Calculated properties

| crystal | case | method | remark | initial-state O 1s core-level binding energy shift relative to the O average in the defect-free film [eV] | initial-state O 1s core-level shift (CLS) from the same atom's binding energy in the pristine structure [eV] |
|---|---|---|---|---|---|
| amorphous mixed oxide of indium, gallium and zinc in the atomic proportions 2:1:3 | O atom (of a hydroxyl; neighbours Ga at 2.04 Å (which has 5 O), Zn at 2.17 Å (6 O), In at 2.36 Å (5 O); H at 0.972 Å; 0.97 Å from the defect) at interstitial H (charge +1; as a hydroxyl; nearest metals Ga at 2.5 Å, In at 2.5 Å, Ga at 2.8 Å, Zn at 2.9 Å and In at 2.9 Å) | r2SCAN meta-GGA | not checked against measurements; a learned potential made the glass; without the cell's charged background, about 0.2 eV higher per unit of positive charge; with the core hole its sign may differ | 0.95 | 1.25 |
| amorphous mixed oxide of indium, gallium and zinc in the atomic proportions 1:2:1 | O atom (bonded to 2 Ga and 1 Zn; 2.80 Å from the defect) at an O vacancy holding two H (charge +2; as one H on metal and a hydroxyl; the missing O was bonded to 2 In, 1 Ga and 1 Zn; nearest metals Zn at 2.0 Å, In at 2.2 Å, In at 2.3 Å, Ga at 2.5 Å and In at 3.4 Å) | r2SCAN meta-GGA | not checked against measurements; a learned potential made the glass; without the cell's charged background, about 0.2 eV higher per unit of positive charge; with the core hole its sign may differ | 0.01 | 0.07 |
| amorphous InGaZnO4 cooled from the melt at 3 K/ps | O atom (bonded to 3 In and 1 Ga; 3.40 Å from the defect) at an O vacancy with one H 2.9 Å away (charge -1; as H on metal; the missing O was bonded to 3 In; the metals nearest to the vacant site are In at 1.9 Å, In at 1.9 Å, In at 2.0 Å, Zn at 2.9 Å and Ga at 3.5 Å) | r2SCAN meta-GGA | not checked against measurements; a learned potential made the glass; metals trap two of the electrons, and in HSE06 such forms are almost never as stable as charge +1; includes a lasting rearrangement of the glass; without the cell's charged background, about 0.2 eV higher per unit of positive charge; with the core hole its sign may differ | 0.88 | 0.03 |
| amorphous In-Ga-O with In:Ga = 2:1 | O atom (bonded to 4 In; 3.28 Å from the defect) at an O vacancy (charge +2; the missing O was bonded to 2 In and 1 Ga; nearest metals Ga at 2.0 Å, In at 2.2 Å, In at 2.6 Å, In at 3.0 Å and Ga at 3.4 Å) | r2SCAN meta-GGA | not checked against measurements; a learned potential made the glass; without the cell's charged background, about 0.2 eV higher per unit of positive charge; with the core hole its sign may differ | 0.56 | 0.09 |
| amorphous In-Zn-O with In:Zn = 2:1 | O atom (bonded to 3 In and 1 Zn; 3.04 Å from the defect) at interstitial H (charge -1; as H on metal; nearest metals Zn at 1.7 Å, In at 2.0 Å, Zn at 2.5 Å, In at 3.1 Å and In at 3.3 Å) | r2SCAN meta-GGA | not checked against measurements; a learned potential made the glass; usually not the lowest form at this charge; includes a lasting rearrangement of the glass; without the cell's charged background, about 0.2 eV higher per unit of positive charge; with the core hole its sign may differ | -0.21 | -0.10 |
| amorphous mixed oxide of indium, gallium and zinc in the atomic proportions 3:2:1 | O atom (bonded to 2 Ga and 2 Zn; 2.71 Å from the defect) at interstitial H (charge +1; as a hydroxyl; nearest metals Ga at 2.2 Å, Ga at 2.4 Å, Zn at 2.5 Å, In at 3.0 Å and In at 3.0 Å) | r2SCAN meta-GGA | not checked against measurements; a learned potential made the glass; without the cell's charged background, about 0.2 eV higher per unit of positive charge; with the core hole its sign may differ | 0.07 | -0.04 |
| amorphous mixed oxide of indium, gallium and zinc in the atomic proportions 1:1:2 | O atom (bonded to 1 Ga and 3 Zn; 3.26 Å from the defect) at an O vacancy (charge +2; the missing O was bonded to 4 Zn; nearest metals Zn at 2.2 Å, Zn at 2.5 Å, Zn at 2.6 Å, Ga at 3.3 Å and Ga at 3.6 Å) | r2SCAN meta-GGA | not checked against measurements; a learned potential made the glass; without the cell's charged background, about 0.2 eV higher per unit of positive charge; with the core hole its sign may differ | 0.48 | 0.21 |
| amorphous Ga-Zn oxide (Ga:Zn = 1:2) | O atom (bonded to 4 Zn; 3.95 Å from the defect) at interstitial H (charge +1; as a hydroxyl; nearest metals Zn at 2.4 Å, Zn at 2.4 Å, Zn at 2.4 Å, Ga at 2.6 Å and Zn at 2.8 Å) | r2SCAN meta-GGA | not checked against measurements; a learned potential made the glass; includes a lasting rearrangement of the glass; without the cell's charged background, about 0.2 eV higher per unit of positive charge; with the core hole its sign may differ | -0.06 | 0.03 |
| amorphous In-Ga-Zn oxide (In:Ga:Zn = 2:1:1) | O atom (bonded to 3 In and 1 Zn; 2.98 Å from the defect) at an O vacancy (charge 0; the missing O was bonded to 1 In and 2 Ga; nearest metals In at 1.6 Å, Ga at 1.7 Å, Ga at 2.2 Å, Zn at 3.4 Å and Zn at 3.5 Å) | r2SCAN meta-GGA | not checked against measurements; a learned potential made the glass; with the core hole its sign may differ | 0.08 | 0.21 |
| amorphous mixed oxide of indium, gallium and zinc in the atomic proportions 2:1:2 | O atom (bonded to 2 In, 1 Ga and 1 Zn; 2.71 Å from the defect) at an O vacancy holding one H (charge -1; as H on metal; the missing O was bonded to 1 Ga and 3 Zn; nearest metals Zn at 1.7 Å, Ga at 2.1 Å, Zn at 2.5 Å, Zn at 2.8 Å and In at 2.8 Å) | r2SCAN meta-GGA | not checked against measurements; a learned potential made the glass; it may ionize in a larger cell; metals trap two of the electrons, and in HSE06 such forms are almost never as stable as charge +1; without the cell's charged background, about 0.2 eV higher per unit of positive charge; with the core hole its sign may differ | -0.61 | 0.02 |
| amorphous Ga-Zn-O with Ga:Zn = 1:1 | O atom (neighbours Ga at 1.83 Å (which has 4 O), Ga at 1.85 Å (4 O), Zn at 2.01 Å (3 O); 3.2 Å from the defect) at an O vacancy holding one H (charge +1; as H on metal; the missing O was bonded to 2 Ga and 1 Zn; nearest metals Ga at 1.6 Å, Ga at 2.0 Å, Zn at 2.5 Å, Zn at 3.1 Å and Zn at 3.3 Å) | r2SCAN meta-GGA | not checked against measurements; a learned potential made the glass; without the cell's charged background, about 0.2 eV higher per unit of positive charge; with the core hole its sign may differ | 0.44 | 1.28 |
| amorphous Ga-Zn oxide (Ga:Zn = 1:5) | O atom (bonded to 2 Ga and 1 Zn; 2.56 Å from the defect) at an O vacancy (charge 0; the missing O was bonded to 1 Ga and 3 Zn; nearest metals Ga at 1.6 Å, Zn at 1.7 Å, Zn at 2.6 Å, Zn at 2.8 Å and Ga at 3.2 Å) | r2SCAN meta-GGA | not checked against measurements; a learned potential made the glass; with the core hole its sign may differ | -0.15 | -0.04 |
| amorphous mixed oxide of indium, gallium and zinc in the atomic proportions 3:1:2 | O atom (bonded to 1 In and 3 Zn; 2.67 Å from the defect) at an O vacancy (charge +2; the missing O was bonded to 2 In and 1 Zn; nearest metals Zn at 2.2 Å, In at 2.3 Å, In at 2.4 Å, Zn at 2.7 Å and In at 3.0 Å) | r2SCAN meta-GGA | not checked against measurements; a learned potential made the glass; includes a lasting rearrangement of the glass; without the cell's charged background, about 0.2 eV higher per unit of positive charge; with the core hole its sign may differ | 0.23 | 0.32 |
| amorphous In-Ga-O with In:Ga = 1:5 | O atom (bonded to 1 In and 2 Ga; 2.92 Å from the defect) at an O vacancy holding one H (charge +1; as H on metal; the missing O was bonded to 3 Ga; nearest metals Ga at 1.8 Å, Ga at 2.0 Å, Ga at 2.1 Å, Ga at 3.1 Å and Ga at 3.6 Å) | r2SCAN meta-GGA | not checked against measurements; a learned potential made the glass; without the cell's charged background, about 0.2 eV higher per unit of positive charge; with the core hole its sign may differ | -0.19 | -0.07 |
| amorphous In-Ga-Zn oxide (In:Ga:Zn = 3:1:1) | O atom (bonded to 3 In; 2.64 Å from the defect) at interstitial H (charge -1; as H on metal; nearest metals Zn at 1.7 Å, In at 1.8 Å, Zn at 2.8 Å, Ga at 3.1 Å and In at 3.2 Å) | r2SCAN meta-GGA | not checked against measurements; a learned potential made the glass; usually not the lowest form at this charge; without the cell's charged background, about 0.2 eV higher per unit of positive charge; with the core hole its sign may differ | -0.34 | -0.39 |
| amorphous In-Ga-Zn oxide (In:Ga:Zn = 2:3:1) | O atom (bonded to 2 In, 1 Ga and 1 Zn; 2.79 Å from the defect) at interstitial H (charge +1; as a hydroxyl; nearest metals Ga at 2.3 Å, Ga at 2.6 Å, In at 2.6 Å, In at 3.0 Å and Ga at 3.0 Å) | r2SCAN meta-GGA | not checked against measurements; a learned potential made the glass; without the cell's charged background, about 0.2 eV higher per unit of positive charge; with the core hole its sign may differ | 0.00 | -0.07 |
| amorphous In-Zn-O with In:Zn = 1:2 | O atom (bonded to 2 In and 2 Zn; 3.59 Å from the defect) at an O vacancy (charge +2; the missing O was bonded to 3 Zn; nearest metals Zn at 2.1 Å, Zn at 2.2 Å, Zn at 2.8 Å, Zn at 2.8 Å and Zn at 3.2 Å) | r2SCAN meta-GGA | not checked against measurements; a learned potential made the glass; without the cell's charged background, about 0.2 eV higher per unit of positive charge; with the core hole its sign may differ | 0.46 | 0.12 |
| amorphous mixed oxide of indium, gallium and zinc in the atomic proportions 10:1:1 | O atom (bonded to 3 In; 3.19 Å from the defect) at an O vacancy with one H 3.6 Å away (charge -1; as H on metal; the missing O was bonded to 3 In and 1 Zn; the metals nearest to the vacant site are In at 1.7 Å, In at 2.0 Å, In at 2.3 Å, In at 3.5 Å and In at 3.9 Å) | r2SCAN meta-GGA | not checked against measurements; a learned potential made the glass; it may ionize in a larger cell; metals trap two of the electrons, and in HSE06 such forms are almost never as stable as charge +1; without the cell's charged background, about 0.2 eV higher per unit of positive charge; with the core hole its sign may differ | -0.16 | -0.08 |
| amorphous In-Ga-Zn oxide (In:Ga:Zn = 1:4:1) | O atom (bonded to 1 In and 2 Ga; 3.14 Å from the defect) at an O vacancy (charge +2; the missing O was bonded to 1 In and 3 Ga; nearest metals Ga at 2.1 Å, Ga at 2.2 Å, Ga at 2.3 Å, In at 2.5 Å and Ga at 3.1 Å) | r2SCAN meta-GGA | not checked against measurements; a learned potential made the glass; includes a lasting rearrangement of the glass; without the cell's charged background, about 0.2 eV higher per unit of positive charge; with the core hole its sign may differ | 0.06 | -0.07 |
| amorphous In-Ga-O with In:Ga = 1:2 | O atom (bonded to 2 In and 1 Ga; 2.59 Å from the defect) at an O vacancy (charge +2; the missing O was bonded to 2 In and 2 Ga; nearest metals In at 2.0 Å, Ga at 2.3 Å, Ga at 2.4 Å, In at 2.5 Å and In at 3.5 Å) | r2SCAN meta-GGA | not checked against measurements; a learned potential made the glass; without the cell's charged background, about 0.2 eV higher per unit of positive charge; with the core hole its sign may differ | -0.60 | 0.20 |
| amorphous mixed oxide of indium, gallium and zinc in the atomic proportions 1:3:2 | O atom (bonded to 2 In and 2 Ga; 3.88 Å from the defect) at an O vacancy with one H 2.5 Å away (charge -1; as H on metal; the missing O was bonded to 2 In, 1 Ga and 1 Zn; the metals nearest to the vacant site are In at 1.8 Å, In at 1.9 Å, Ga at 2.3 Å, Zn at 2.5 Å and Zn at 3.7 Å) | r2SCAN meta-GGA | not checked against measurements; a learned potential made the glass; metals trap two of the electrons, and in HSE06 such forms are almost never as stable as charge +1; without the cell's charged background, about 0.2 eV higher per unit of positive charge; with the core hole its sign may differ | 0.08 | -0.34 |
| amorphous Ga-Zn oxide (Ga:Zn = 2:1) | O atom (bonded to 1 Ga and 2 Zn; 2.53 Å from the defect) at an O vacancy with one H 2.5 Å away (charge -1; as H on metal; the missing O was bonded to 2 Ga and 2 Zn; the metals nearest to the vacant site are Zn at 1.6 Å, Ga at 2.1 Å, Ga at 2.2 Å, Zn at 2.4 Å and Ga at 3.6 Å) | r2SCAN meta-GGA | not checked against measurements; a learned potential made the glass; metals trap two of the electrons; without the cell's charged background, about 0.2 eV higher per unit of positive charge; with the core hole its sign may differ | -0.69 | -0.38 |
| amorphous In-Ga-Zn oxide (In:Ga:Zn = 5:1:6) | O atom (bonded to 1 In, 1 Ga and 1 Zn; to 1 In, 1 Ga and 2 Zn without the defect; 1.94 Å from the defect) at an O vacancy holding one H (charge +1; as H on metal; the missing O was bonded to 2 In and 2 Zn; nearest metals Zn at 2.0 Å, In at 2.1 Å, In at 2.1 Å, Ga at 3.7 Å and Ga at 3.7 Å) | r2SCAN meta-GGA | not checked against measurements; a learned potential made the glass; includes a lasting rearrangement of the glass; without the cell's charged background, about 0.2 eV higher per unit of positive charge; with the core hole its sign may differ | 0.18 | -0.01 |
| amorphous Ga-Zn-O with Ga:Zn = 5:1 | O atom (bonded to 3 Ga; 3.78 Å from the defect) at an O vacancy (charge +2; the missing O was bonded to 3 Ga; nearest metals Ga at 2.3 Å, Ga at 2.3 Å, Ga at 2.9 Å, Ga at 3.0 Å and Zn at 3.3 Å) | r2SCAN meta-GGA | not checked against measurements; a learned potential made the glass; includes a lasting rearrangement of the glass; without the cell's charged background, about 0.2 eV higher per unit of positive charge; with the core hole its sign may differ | -0.19 | -0.01 |
| amorphous In-Ga-O with In:Ga = 3:1 | O atom (bonded to 3 In and 1 Ga; 3.88 Å from the defect) at interstitial H (charge -1; as H on metal; nearest metals Ga at 1.7 Å, In at 2.0 Å, Ga at 2.6 Å, In at 3.6 Å and Ga at 3.7 Å) | r2SCAN meta-GGA | not checked against measurements; a learned potential made the glass; usually not the lowest form at this charge; without the cell's charged background, about 0.2 eV higher per unit of positive charge; with the core hole its sign may differ | -0.26 | -0.01 |
| am-Ga2O3 | O atom (bonded to 3 Ga; 3.40 Å from the defect) at an O vacancy holding two H (charge +2; as one H on metal and a hydroxyl; the missing O was bonded to 3 Ga; nearest metals Ga at 1.9 Å, Ga at 2.3 Å, Ga at 2.5 Å, Ga at 2.7 Å and Ga at 2.9 Å) | r2SCAN meta-GGA | not checked against measurements; a learned potential made the glass; without the cell's charged background, about 0.2 eV higher per unit of positive charge; with the core hole its sign may differ | -0.02 | 0.26 |
| amorphous In-Ga-O with In:Ga = 1:1 | O atom (bonded to 1 In and 2 Ga; 3.42 Å from the defect) at an O vacancy (charge 0; the missing O was bonded to 1 In and 2 Ga; nearest metals Ga at 1.5 Å, In at 1.6 Å, Ga at 2.6 Å, Ga at 3.3 Å and In at 3.4 Å) | r2SCAN meta-GGA | not checked against measurements; a learned potential made the glass; with the core hole its sign may differ | -0.20 | -0.11 |